Simulation summary

When MoTcBr7 in C2/m is calculated with r2SCAN+rVV10, the ΔE_f is -0.63 eV atom⁻¹. We ran DFT (r2SCAN) on triclinic Cs3CdO2(NO3) in P-1, No. 2 and found that its calculated min. direct gap is 1.46 eV. When trigonal Li3CaAgSeI4 in P3m1, No. 156 is calculated with DFT (r2SCAN), the rigidity modulus is 7 GPa and the tensile modulus is 20 GPa. We ran r2SCAN+rVV10 on monoclinic nickel gallium arsenide (Ni3GaAs3) in Pm, No. 6 and found that its ΔE_f is -0.30 eV atom⁻¹. We ran r2SCAN+rVV10 on monoclinic magnesium beryllium arsenide (Mg5Be7As8) in C2/m, No. 12 and found that its bulk modulus K is 79 GPa. When monoclinic SrCuAsF7 in Pc, No. 7 is calculated with r2SCAN+rVV10, the calculated min. direct gap is 1.41 eV. When rhombohedral molybdenum nickel silicide (MoNi2Si2) in R-3m, No. 166 is calculated with DFT (r2SCAN) (remark: the magnetic order is undecided), the net magnetic moment μ is 0.05 Bohr magnetons per atom. When monoclinic FeGeF7 in P2/m, No. 10 is calculated with r2SCAN+U+rVV10, the calculated energy band gap is 3.65 eV.